Computed values

According to DFT-PBEsol, a Bi dopant on a Cd site (next to 4 Se) in MgCd4S3Se2 [Cm] (1 in 12) (remark: doubtful) has a substitutional energy of 2.1 eV.